Crystal & Case & Theory & Remark & Transition level above valence band (+2/0) [eV] & Pressure coefficient of the transition level's height above the valence band (+2/0) [meV/GPa] & Pressure coefficient of the transition level's depth below the conduction band (+2/0) [meV/GPa] \\
\hline
wurtzite aluminum nitride & silicon-on-aluminum substitution adjacent to a silicon-on-aluminum substitution, in its lowest form at each charge & DD-r²SCAN & the pair may not be bound; not checked against measurements & 5.44 & 21 & 22 \\